Calculated properties

At the PET-OMAD-S (machine-learned potential) level, Mg₄Ru₂CuAg (P4/mmm) (superlattice, 1/1 stacking) shows a bulk modulus K of 103 GPa.
According to SevenNet-0 (machine-learned potential), Y₈ON (P-1) (superlattice, 2/2 stacking) has a bulk modulus K of 41 GPa.
At the DFT-PBEsol level, AgAuCu₂Co₂Sn₂ (Pmmm) (superlattice, 1/1 stacking) shows a bulk modulus K of 155 GPa.
According to SevenNet-0 (machine-learned potential), Al₃Ga₃N₃P₂As (Pm) (superlattice, 1/1 stacking) has a bulk modulus K of 83 GPa.
According to EAM (force field), Au₂Ti (Cmcm) has a bulk modulus K of 135 GPa.
At the PET-OMat-S (machine-learned potential) level, Zr₂Mn₂GaGeC₂ (P-6m2) (superlattice, 1/1 stacking) shows a bulk modulus K of 135 GPa.
According to MACE-MPA-0+D3(BJ) (machine-learned potential), CsGdSeS (P2/m) (superlattice, 1/1 stacking) has a bulk modulus K of 38 GPa.
At the PET-OMat-S (machine-learned potential) level, W₂Rh₄CuNi (P4/mmm) (superlattice, 1/1 stacking) shows a bulk modulus K of 259 GPa.
At the rigid-ion Morse (force field) level, Sr₂SiGeO₆ (Pmma) (superlattice, 2/2 stacking) shows a bulk modulus K of 207 GPa.
At the PET-OMat-S (machine-learned potential) level, Ir₄GaSn₂Pb (P-6m2) (superlattice, 1/1 stacking) shows a bulk modulus K of 146 GPa.
According to DFT (LDA), Fe₆SiGe (P-4m2) (superlattice, 2/2 stacking) has a bulk modulus K of 215 GPa.
According to PET-OMat-S (machine-learned potential), Cs2LaScCd2S6 (Amm2) (2 + 2 superlattice) has a bulk modulus K of 24 GPa.
At the MACE-MPA-0 (machine-learned potential) level, ScCoBC (Pmm2) (superlattice, 1/1 stacking) shows a bulk modulus K of 135 GPa.
At the MACE-MPA-0 (machine-learned potential) level, SrPd2Ga (Pmmn) shows a bulk modulus K of 43 GPa.
At the DFT-PBEsol level, MoPt2-type VPt₂ (Immm) shows a bulk modulus K of 279 GPa.
At the DFT-PBEsol level, AlB2-type lutetium diboride shows a bulk modulus K of 188 GPa.
At the PET-OMat-S (machine-learned potential) level, Ni₂Sn₂Al (P-3m1) shows a bulk modulus K of 86 GPa.
At the MACE-MPA-0 (machine-learned potential) level, Ag₂CuNiIn₄ (P-6m2) (superlattice, 1/1 stacking) shows a bulk modulus K of 63 GPa.
At the MACE-MPA-0 (machine-learned potential) level, Y₆HfTiO₂ (Pmma) (superlattice, 2/2 stacking) shows a bulk modulus K of 77 GPa.
According to PET-OMAD-S (machine-learned potential), NbVRe₂B₄ (Amm2) has a bulk modulus K of 287 GPa.
At the PET-OMat-S (machine-learned potential) level, Sn₃Pb₃SeSTe₄ (Pm) (superlattice, 1/1 stacking) shows a bulk modulus K of 32 GPa.
At the DFT-PBEsol level, Zr₃Ru₂Ir (P4/mmm) shows a bulk modulus K of 203 GPa.
According to DFT-PBEsol, PdPtSi (P4/mmm) (superlattice, 2/2 stacking) has a bulk modulus K of 206 GPa.
At the MACE-MPA-0 (machine-learned potential) level, In₂Ga₂PN₂Sb (P-4) (superlattice, 2/2 stacking) shows a bulk modulus K of 71 GPa.
According to SevenNet-0 (machine-learned potential), Ta₂Nb₂FePt (Cmme) (superlattice, 1/1 stacking) has a bulk modulus K of 236 GPa.
At the PET-OMat-S+D3(BJ) (machine-learned potential) level, AgCuAlGaSe₂Te₂ (C2) (superlattice, 1/1 stacking) shows a bulk modulus K of 56 GPa.
According to MACE-MPA-0 (machine-learned potential), Dy₂VAsO₈ (I-4m2) (superlattice, 1/1 stacking) has a bulk modulus K of 134 GPa.
As measured, KBr (Fm-3m) has a bulk modulus of 15 GPa. According to AFQMC, NaCl-type potassium bromide has a bulk modulus K of 17 GPa.
At the DFT-PBEsol level, V₂CSn MAX phase (P6₃/mmc) shows a bulk modulus K of 144 GPa.
According to DFT-PBEsol, Li₂MnBr₂Cl₂ (Cmmm) (superlattice, 1/1 stacking) has a bulk modulus K of 24 GPa.
According to EAM (force field), PdPtNi6 (P-6m2) (1 + 1 superlattice) has a bulk modulus K of 182 GPa.
At the PET-OMat-S (machine-learned potential) level, VCoSi (P6₃/mmc) shows a bulk modulus K of 200 GPa.